DFT results

We ran PBE on a two-dimensional structure of TaTe₂ (tantalum(IV) telluride) and found that its lowest optical phonon frequency at Γ (imaginary shown as negative) is 93.50 1/cm.
We ran SevenNet-l3i5 (machine-learned potential) on KLaRu₂O₆ [P4/mmm] and found that its lowest optical phonon frequency at Γ (imaginary shown as negative) is 40.98 1/cm.
When CdZnO₂ [R3m] (pressure: 8 GPa) is calculated with PBEsol, the lowest optical phonon frequency at Γ (imaginary shown as negative) is 41.20 1/cm.
When HgO (mercury oxide) [P3₂21] (biaxial ε∥ = -1.5%, (0001) plane) is calculated with MACE-MPA-0+D3(BJ) (machine-learned potential), the lowest optical phonon frequency at Γ (imaginary shown as negative) is 42.90 1/cm.